First-principles data

r2SCAN+D3(BJ) run on TaPtS2Se2 in Cm, no. 8, freestanding sheet, 2L (remark: doubtful) finished: work function = 4.8 eV
GGA-PBEsol run on TaNiSi in R-3m, no. 166, (11-20) facet, 5.8 Å thick film finished: work function = 4.4 eV
r²SCAN run on Na6MgSn2 in C2/m, no. 12, (010) facet, 10.9 Å thick film finished: work function = 3.3 eV
vdW-DF3-opt2 run on SrAg2GaSn in Imm2, no. 44, (010) facet, 6.7 Å thick film finished: work function = 4.0 eV
r²SCAN run on NbSn3S8 in C2/m, sheet, 2 layers (remark: doubtful: the cells may differ in a second way, such as a distortion that only some of them made, so their differences needn't come from the stated change) finished: work function = 5.8 eV
GGA-PBEsol run on YGeBi in Cmcm, (001) surface, 6.2 Å film finished: work function = 4.1 eV
HSE12 run on Nb2Ru6B in Fm-3m, no. 225, (111) facet, 18.2 Å thick film finished: work function = 4.6 eV
GGA-PBEsol run on SrAuIn in Pnma, no. 62, (100) facet, 11.5 Å thick film finished: work function = 3.8 eV
GGA-PBEsol run on ZrTi2Mn in P4/mmm, no. 123, (110) facet, 4.2 Å thick film finished: work function = 4.0 eV
HSE run on Mn2ZnC in R-3m, no. 166, (11-20) facet, 5.6 Å thick film (remark: doubtful) finished: work function = 4.0 eV
HSE run on PtPdCu2 in Fm-3m, (110) surface, 4.2 Å film finished: work function = 5.2 eV
vdW-DF2 run on Co3PtCu3 in R3m, no. 160, (11-20) facet, 6.4 Å thick film finished: work function = 5.0 eV
HSE run on V5Co in Cmmm, (010) surface, 12.2 Å film finished: work function = 5.0 eV
HSE run on rhombohedral Po, (10-10) facet, 8.2 Å thick film finished: work function = 4.4 eV
HSE run on ZrTi3Ge2 in I4mm, no. 107, (100) facet, 7.4 Å thick film finished: work function = 3.8 eV
optPBE-vdW run on Y6RuGa2 in P-62m, no. 189, (10-10) facet, 13.4 Å thick film finished: work function = 3.2 eV